{"compound": "W3GeSi5(010) surface", "space_group": "Cm", "system": "6.8 Å slab", "method": "DFT (PBEsol)", "⟨dNN⟩ [Å]": 2.529, "z_max − z_min of the slab's atomic positions [Å]": 5.023, "smallest interatomic separation [Å]": 2.487}
{"compound": "VW2N3", "space_group": "Amm2", "system": "(010) surface, 7.1 Å film", "method": "DFT (PBE)", "⟨dNN⟩ [Å]": 2.083, "z_max − z_min of the slab's atomic positions [Å]": 5.603, "smallest interatomic separation [Å]": 1.975}
{"compound": "PtAu5(100) surface", "space_group": "C2/m", "system": "14.2 Å slab", "method": "DFT (PBE)", "⟨dNN⟩ [Å]": 2.883, "z_max − z_min of the slab's atomic positions [Å]": 11.86, "smallest interatomic separation [Å]": 2.875}
{"compound": "YSn3(111) surface", "space_group": "Pm-3m", "system": "13.3 Å slab", "method": "DFT (LDA)", "⟨dNN⟩ [Å]": 3.113, "z_max − z_min of the slab's atomic positions [Å]": 10.76, "smallest interatomic separation [Å]": 3.067}
{"compound": "α-SnO", "space_group": "P4/nmm", "system": "sheet, 2 layers", "method": "rev-vdW-DF2", "⟨dNN⟩ [Å]": 2.244, "height difference Δz between the highest and lowest atoms [Å]": 7.259, "mean interlayer distance [Å]": 4.907}
{"compound": "TiNbRu4Al2", "space_group": "R-3m", "system": "(11-20) surface, 4.3 Å film", "method": "DFT (PBEsol)", "⟨dNN⟩ [Å]": 2.490, "z_max − z_min of the slab's atomic positions [Å]": 2.255, "smallest interatomic separation [Å]": 2.429}
{"compound": "Pt3Te2", "space_group": "I4/mmm", "system": "sheet, 3 layers", "method": "PBE+D3(BJ)", "⟨dNN⟩ [Å]": 2.646, "height difference Δz between the highest and lowest atoms [Å]": 21.61, "mean interlayer distance [Å]": 8.217}
{"compound": "AlInCO(11-20) surface", "space_group": "P3m1", "system": "5.2 Å slab", "method": "DFT (PBEsol)", "⟨dNN⟩ [Å]": 1.927, "z_max − z_min of the slab's atomic positions [Å]": 4.021, "smallest interatomic separation [Å]": 1.800}
{"compound": "WC-type niobium mononitride(11-20) surface", "system": "10.4 Å slab", "method": "DFT (PBE)", "⟨dNN⟩ [Å]": 2.167, "z_max − z_min of the slab's atomic positions [Å]": 8.675, "smallest interatomic separation [Å]": 2.055}
{"compound": "Bi2InSb3Te9", "space_group": "Cm", "system": "ultrathin sheet, 2 monolayers", "method": "PBE+D3(BJ)", "⟨dNN⟩ [Å]": 3.015, "height difference Δz between the highest and lowest atoms [Å]": 17.46, "mean interlayer distance [Å]": 10.02}
{"compound": "In2BAs3(11-20) surface", "space_group": "P3m1", "system": "6.0 Å slab", "method": "DFT (PBEsol)", "⟨dNN⟩ [Å]": 2.304, "z_max − z_min of the slab's atomic positions [Å]": 4.983, "smallest interatomic separation [Å]": 1.770}
{"compound": "cuprite copper(I) oxide(111) surface", "system": "7.3 Å slab", "method": "DFT (PBEsol)", "⟨dNN⟩ [Å]": 1.831, "z_max − z_min of the slab's atomic positions [Å]": 6.152, "smallest interatomic separation [Å]": 1.814}